Rb2BaCd2Se3S [Cm] by GGA-PBEsol (remark: doubtful: the cell and its end members may not have kept one structure) → formation energy referenced to the C2/m phases of Rb2BaCd2Se4 and Rb2BaCd2S4 7.576 meV per atom